Simulation summary

In4Al2NP5 (Pm) by HISS → mean electron mass 0.15 electron masses
NaIn2BiI6 (R3) by r2SCAN meta-GGA (remark: doubtful) → mean electron mass 0.79 electron masses
Cd4S3Te (Pmn2_1) by PBEsol+D3(BJ) → mean electron mass 0.11 electron masses
Cu2Sc2SeSTe2 (C2) by HSE06 hybrid DFT → mean electron mass 0.48 electron masses
Mg5S4Te (I-4) by OFR2 → mean electron mass 0.24 electron masses
barium hexafluorogermanate (Fm-3m) by DFT-LDA → mean electron mass 0.66 electron masses
Li2Be2PBi (P4mm) by PBEsol+D3 (remark: doubtful) → mean electron mass 0.73 electron masses
Zn6Se5O (Pm) by r2SCAN meta-GGA → mean electron mass 0.12 electron masses
PbGe4SeTe4 (I4/mmm) by DFT (PBEsol) (remark: doubtful: the gap is so narrow that the bands may be inverted) → mean electron mass 0.09 electron masses
Ca3Se2Te (P-3m1) by DFT-LDA → mean electron mass 0.35 electron masses
Ca3BeN2O (P4/mmm) by r2SCAN meta-GGA → mean electron mass 0.37 electron masses
Ag2Au2SnPbO4 (C2) by LAK → mean electron mass 0.45 electron masses
Li3AgBr2 (I4/mmm) by r2SCAN meta-GGA → mean electron mass 0.09 electron masses
RbCd2BO3Br2 (R32) by r²SCAN+D4 → mean electron mass 0.48 electron masses
Cd2GeSiN4 (I-4) by DFT (PBEsol) → mean electron mass 0.21 electron masses
SnPbBe2SeTe3 (Pm) by BEEF-vdW (remark: doubtful: the gap is so narrow that the bands may be inverted) → mean electron mass 0.26 electron masses
K2CdBr3Cl (Cm) by DFT (PBEsol) → mean electron mass 0.34 electron masses
B3N2P (I-4m2) by GFN1-xTB (tight binding) → mean electron mass 1.35 electron masses
VIn3O4Cl4 (Fmm2) by rev-vdW-DF2+U → mean electron mass 0.40 electron masses
Al4Sb3As (P-43m) by DFT (PBEsol) → mean electron mass 0.17 electron masses
Cu2InBSe4 (I-4) by HSE06 hybrid DFT → mean electron mass 0.14 electron masses
In2AlP2As (I-4m2) by SCAN → mean electron mass 0.10 electron masses
Sc4SnO8 (C2/m) by r2SCAN meta-GGA (remark: doubtful) → mean electron mass 1.40 electron masses
RbGaPH (P3m1) by r2SCAN meta-GGA → mean electron mass 0.16 electron masses